DFT results

| Formula | Space group | Method | Result |
|---|---|---|---|
| Cs2 Hg1 Sn1 | No. 67 | DFT (r2SCAN) | calculated density 5.03 g cm⁻³; ΔE vs. competing phases 55 meV atom⁻¹; cohesive energy of the solid 1.57 eV atom⁻¹ |
| cobalt trifluoride | No. 15 | DFT (r2SCAN) | net spin moment 0.0 Bohr magnetons per atom |
| O6 Si1 Ti2 | No. 21 | hybrid DFT (HSE06) | ΔE_f -3.1 eV atom⁻¹ |
| La3 Mg1 | No. 221 | DFT-PBE | shear elastic modulus 19 GPa; tensile modulus 46 GPa |